First-principles data

According to PBEsol, BiKO$_6$Sn$_2$ (P4/mmm, No. 123) (remark: doubtful) has a direction-averaged hole mass m$_h$ (harmonic mean) of 1.573 m_e.

According to SCAN, O$_2$PtZn (P4/nmm, No. 129) (-2.25% biaxial strain in the (001) plane, other dimensions held) (remark: doubtful) has a direction-averaged hole mass m$_h$ (harmonic mean) of 0.426 m_e.